We ran TM on PbZn$_{3}$Se$_{3}$Te in Pmm2, #25 (remark: doubtful: it includes the strain energy of another functional's geometry) and found that its ΔE$_{f}$ is -0.41 eV per atom.
We ran mBEEF on AgCu$_{2}$Sn$_{4}$ in R$\bar{3}$m, #166 (remark: doubtful: it includes the strain energy of another functional's geometry) and found that its ΔE$_{f}$ is -0.03 eV per atom.
When La$_{5}$Ag$_{2}$Sn in I4/mcm, #140 is calculated with SCAN+rVV10 (remark: doubtful: it includes the strain energy of another functional's geometry), the ΔE$_{f}$ is -0.43 eV per atom.
When HfRh3B in Pm-3m is calculated with HSE06 (remark: doubtful: it includes the strain energy of another functional's geometry), the ΔE$_{f}$ is -1.01 eV per atom.
When RuAg$_{4}$Cu$_{5}$ in P3m1, #156 is calculated with PBEsol, the ΔE$_{f}$ is 0.18 eV per atom.
We ran r2SCAN on MgCrMn$_{2}$B$_{4}$ in Pmmm, #47 (remark: doubtful: it includes the strain energy of another functional's geometry) and found that its ΔE$_{f}$ is -0.23 eV per atom.
When La$_{2}$ScAlO$_{6}$ in I4/m, #87 is calculated with MACE-MPA-0+D3(BJ) (machine-learned potential), the ΔE$_{f}$ is -3.66 eV per atom.
We ran MACE-MPA-0 (machine-learned potential) on Fe4Zr5Si3 in C2 and found that its ΔE$_{f}$ is -0.10 eV per atom.
When TiMnFe$_{4}$ in F$\bar{4}$3m, #216 is calculated with r2SCAN (remark: doubtful), the ΔE$_{f}$ is -0.13 eV per atom.
We ran LAK on ruthenium monosilicide (RuSi) in Pmmn, #59 (remark: doubtful: it includes the strain energy of another functional's geometry) and found that its ΔE$_{f}$ is -0.49 eV per atom. In the lab, RuSi (phase not stated) shows a formation enthalpy of -84.098 kJ/mol.
When Sc$_{2}$Co$_{2}$Al in Immm, #71 is calculated with r2SCAN, the ΔE$_{f}$ is -0.38 eV per atom.
When MgGeTl2In2O8 in Cm is calculated with GAM (remark: doubtful: it includes the strain energy of another functional's geometry), the ΔE$_{f}$ is -1.15 eV per atom.
When Pt4Rh2NiAl7 in C2/m is calculated with HSE06, the ΔE$_{f}$ is -1.12 eV per atom.
We ran LDA on PtGe2O4 in P21/c and found that its ΔE$_{f}$ is -1.27 eV per atom.
When Ru3NiGe4 in Pm is calculated with r2SCAN, the ΔE$_{f}$ is -0.26 eV per atom.
When Ca$_{9}$Te$_{2}$SeC$_{9}$ in P$\bar{6}$2m, #189 is calculated with SCAN+rVV10 (remark: doubtful: it includes the strain energy of another functional's geometry), the ΔE$_{f}$ is -0.67 eV per atom.
We ran PBEsol on BaMnFeP$_{2}$O$_{8}$ in R3, #146 (remark: not the ground state; doubtful: two programs disagree under PBEsol) and found that its ΔE$_{f}$ is -2.23 eV per atom.
We ran HSE06 on MnNiS$_{2}$ in P$\bar{4}$m2, #115 (remark: doubtful: it includes the strain energy of another functional's geometry) and found that its ΔE$_{f}$ is 0.01 eV per atom.
When SrNiRuGe2 in I-4m2 is calculated with PET-OMat-S (machine-learned potential), the ΔE$_{f}$ is -0.49 eV per atom.
When Zr$_{8}$C$_{4}$O in P$\bar{4}$m2, #115 is calculated with PBEsol, the ΔE$_{f}$ is -1.03 eV per atom.
When BaAl$_{2}$ZrO$_{6}$ in P4/mmm, #123 is calculated with PBEsol, the ΔE$_{f}$ is -3.02 eV per atom.
We ran AM05 on YMnSb$_{2}$ in P4/nmm, #129 (remark: doubtful: it includes the strain energy of another functional's geometry) and found that its ΔE$_{f}$ is -0.52 eV per atom.
When TiNi$_{2}$Zn$_{3}$ in P4/mmm, #123 is calculated with HSE06 (remark: doubtful: it includes the strain energy of another functional's geometry), the ΔE$_{f}$ is -0.19 eV per atom.
We ran vdW-DF-C09 on ordered Mg$_{0.5}$Zn$_{0.5}$S$_{0.5}$Se$_{0.5}$ in P6$_{3}$mc, #186 and found that its ΔE$_{f}$ is -1.09 eV per atom.